Calculated properties

* MgHfF6 (Fm-3m): PBEsol shear modulus (Hill average) 38.00 GPa, Young's modulus (Hill average) 98.13 GPa, elastic constant C11 192.4 GPa, elastic constant C12 21.33 GPa, elastic constant C44 20.52 GPa
* Ba2AsI (R-3m): PBEsol shear modulus (Hill average) 14.60 GPa, Young's modulus (Hill average) 37.07 GPa, elastic constant C11 49.32 GPa, elastic constant C12 15.67 GPa, elastic constant C13 18.77 GPa